We ran LAK on r2SCAN geometries on an In atom (bonded to 6 O; 3.87 Å from the defect) at interstitial H (charge +1; as a hydroxyl; nearest metals Ga at 2.5 Å, Zn at 2.6 Å, Zn at 2.7 Å, In at 2.7 Å and Zn at 3.1 Å) in glassy InGaZnO₄ (remark: such values missed their lab check, which had only other elements; a learned potential made the glass) and found that its C_Q(¹¹⁵In) is -172 MHz.